Calculated properties

When monoclinic Ti3Nb2MoSi2 in No. 5 is calculated with PET-MAD-S 1.6 (machine-learned potential), the ΔEf is -0.50 eV/atom.
We ran rVV10 on trigonal Ag9In5 in No. 156 (remark: doubtful: it includes the strain energy of another functional's geometry) and found that its ΔEf is 0.08 eV/atom.
When tetragonal Ba2Y2Bi2S in No. 139 is calculated with GGA-PBEsol, the ΔEf is -1.25 eV/atom.
When monoclinic K2AuBr5 in No. 12 is calculated with r²SCAN, the ΔEf is -1.22 eV/atom.
We ran r2SCAN+SOC on a 2D sheet of rhombohedral Zr3TaTe8 in No. 166 (thickness 1 layer) (remark: doubtful: it includes the strain energy of another functional's geometry) and found that its ΔEf is -0.85 eV/atom.
When Y3Au2Al7 in R-3m is calculated with HSE (remark: doubtful: it includes the strain energy of another functional's geometry), the ΔEf is -0.67 eV/atom.
When tetragonal Cd4S2TeSe in No. 82 is calculated with PET-OMat-S+D3(BJ) (machine-learned potential), the ΔEf is -0.56 eV/atom.
When tetragonal UPS in No. 129 is calculated with GGA-PBEsol, the ΔEf is -1.20 eV/atom.
We ran SCAN+rVV10 on orthorhombic CaPd2Sb in No. 62 (remark: doubtful: it includes the strain energy of another functional's geometry) and found that its ΔEf is -0.86 eV/atom.
We ran SevenNet-l3i5+D3(BJ) (machine-learned potential) on orthorhombic InGaSb2 in No. 26 and found that its ΔEf is -0.06 eV/atom.
When a 2D sheet of rhombohedral BiSbSe2Te in No. 160 (thickness 1 layer) is calculated with rev-vdW-DF2, the ΔEf is -0.18 eV/atom.
We ran r2SCAN+SOC on CdSbTe2Cl in C2/m (remark: doubtful: it includes the strain energy of another functional's geometry) and found that its ΔEf is -0.51 eV/atom.